Computed values

- the gas-phase abstraction Si(OCH3)4 + Br → Si(OCH2)(OCH3)3 + HBr: ωB97X-D3(BJ) C–H interatomic distance for the bond that reacts in the first reactant 1.10 Å, C-H Mayer BO (reacting bond, reactant 1) 0.97, Hirshfeld charge of the reaction-site C atom in the first reactant -0.02 e
- the transition state of the gas-phase abstraction Rh(EtCp)(cod) + OH → Rh(cyclo[C(CH2CH2)CHCHCHCH])(cod) + H2O, doublet path; cod: 1,5-cyclooctadiene: ωB97X-D3(BJ) r(C–H) for the bond being broken 1.20 Å, MBO of the breaking C–H bond 0.71, bond-forming O···H distance 1.36 Å, BO_Mayer(O–H) of the forming bond 0.36
- homogeneous gas reaction Ga(C₂H₅)₃ + F → Ga(C₂H₄)(C₂H₅)₂ + HF (abstraction by F): ωB97X-D3(BJ) C–H interatomic distance for the bond that reacts in the first reactant 1.10 Å, C-H Mayer BO (reacting bond, reactant 1) 0.97, Ga Hirshfeld charge (first reactant) 0.50 e, Hirshfeld charge of the reaction-site C atom in the first reactant -0.13 e
- product complex of the gas-phase abstraction Rh(MeCp)(chd) + O → Rh(cyclo[C(CH2)CHCHCHCH])(chd) + OH, triplet; chd: 1,3-cyclohexadiene: ωB97X-D3(BJ) r_C–H (bond cleaved in the reaction) 2.99 Å, Mayer bond order of the reaction's scissile C–H bond 0.00, d(O–H) for the bond formed by the reaction 0.96 Å, Mayer bond order of the O–H bond formed in the reaction 0.96
- transition state of the gas-phase abstraction Ni(dmap)2 + OH → Ni(CH3N(CH2)CH2CH(CH3)O)(dmap) + H2O, doublet path; dmap: 1-dimethylamino-2-propoxide: ωB97X-V r(C–H) for the bond being broken 1.17 Å, MBO of the breaking C–H bond 0.77, bond-forming O···H distance 1.64 Å, BO_Mayer(O–H) of the forming bond 0.19
- gas-phase abstraction Pt(MeCp)(CH3)3 + Br → Pt(cyclo[C(CH2)CHCHCHCH])(CH3)3 + HBr: ωB97X-D3(BJ) C–H interatomic distance for the bond that reacts in the first reactant 1.10 Å, C-H Mayer BO (reacting bond, reactant 1) 0.95, Pt Hirshfeld charge (first reactant) 0.49 e, Hirshfeld charge of the reaction-site C atom in the first reactant -0.11 e
- the gas-phase abstraction SiH(N(CH3)2)3 + H → SiH(N(CH2)(CH3))(N(CH3)2)2 + H2: ωB97X-D3(BJ) C–H interatomic distance for the bond that reacts in the first reactant 1.10 Å, C-H Mayer BO (reacting bond, reactant 1) 0.95, Hirshfeld charge of the reaction-site C atom in the first reactant -0.06 e
- gas-phase abstraction Ti(N(CH3)2)2Cl2 + NH2 → Ti(CH3NCH2)(N(CH3)2)Cl2 + NH3: ωB97X-D3(BJ) C–H interatomic distance for the bond that reacts in the first reactant 1.11 Å, C-H Mayer BO (reacting bond, reactant 1) 0.95, Ti Hirshfeld charge (first reactant) 0.45 e, Hirshfeld charge of the reaction-site C atom in the first reactant -0.05 e
- Al(C₂H₅)₃ + NH₂ → Al(CH₃CH)(C₂H₅)₂ + NH₃ TS (abstraction, gas phase), doublet path: ωB97X-D3(BJ) r(C–H) for the bond being broken 1.38 Å, MBO of the breaking C–H bond 0.46, bond-forming N···H distance 1.38 Å, BO_Mayer(N–H) of the forming bond 0.36
- reactant complex of the gas-phase abstraction W((CH3)3CN)2(N(CH3)2)2 + OH → W(CH3C(CH2)(CH3)N)((CH3)3CN)(N(CH3)2)2 + H2O, doublet: ωB97X-D3(BJ) r_C–H (bond cleaved in the reaction) 1.10 Å, Mayer bond order of the reaction's scissile C–H bond 0.96, d(O–H) for the bond formed by the reaction 3.68 Å, Mayer bond order of the O–H bond formed in the reaction 0.00
- product complex of the gas-phase abstraction Al(CH3CH(CH3)O)(CH3)2 + O → Al(CH3CH(CH2)O)(CH3)2 + OH, triplet: ωB97X-D3(BJ) r_C–H (bond cleaved in the reaction) 2.79 Å, Mayer bond order of the reaction's scissile C–H bond 0.02, d(O–H) for the bond formed by the reaction 0.96 Å, Mayer bond order of the O–H bond formed in the reaction 0.93
- reactant complex of the gas-phase abstraction Hf(N(CH3)2)3Cp + OH → Hf(CH3NCH2)(N(CH3)2)2Cp + H2O, doublet: ωB97X-D3(BJ) r_C–H (bond cleaved in the reaction) 1.10 Å, Mayer bond order of the reaction's scissile C–H bond 0.94, d(O–H) for the bond formed by the reaction 2.30 Å, Mayer bond order of the O–H bond formed in the reaction 0.00
- the gas-phase abstraction Sn(CH3)4 + CH3 → Sn(CH2)(CH3)3 + CH4: ωB97X-D3(BJ) C–H interatomic distance for the bond that reacts in the first reactant 1.10 Å, C-H Mayer BO (reacting bond, reactant 1) 0.95, Sn Hirshfeld charge (first reactant) 0.52 e, Hirshfeld charge of the reaction-site C atom in the first reactant -0.26 e
- reactant complex of the gas-phase abstraction Al(CH3CH(CH3)O)(CH3)2 + CF3 → Al(CH3CH(CH2)O)(CH3)2 + CHF3, doublet: ωB97X-D3(BJ) r_C–H (bond cleaved in the reaction) 1.10 Å, Mayer bond order of the reaction's scissile C–H bond 0.97, d(C–H) for the bond formed by the reaction 3.36 Å, Mayer bond order of the C–H bond formed in the reaction 0.00
- reactant complex of the gas-phase abstraction Co(acac)2 + Cl → Co(CH3C(O)CHC(CH2)O)(acac) + HCl, quintet; acac: acetylacetonate: ωB97X-D3(BJ) r_C–H (bond cleaved in the reaction) 1.10 Å, Mayer bond order of the reaction's scissile C–H bond 0.95, d(Cl–H) for the bond formed by the reaction 4.64 Å, Mayer bond order of the Cl–H bond formed in the reaction 0.00
- gas-phase abstraction Cu(hfac)(vtms) + OH → Cu(Si(CH2)(CH3)2(CHCH2))(hfac) + H2O, hfac: hexafluoroacetylacetonate, vtms: vinyltrimethylsilane, SiC5H12: ωB97X-D3(BJ) C–H interatomic distance for the bond that reacts in the first reactant 1.10 Å, C-H Mayer BO (reacting bond, reactant 1) 0.92, Cu Hirshfeld charge (first reactant) 0.46 e, Hirshfeld charge of the reaction-site C atom in the first reactant -0.23 e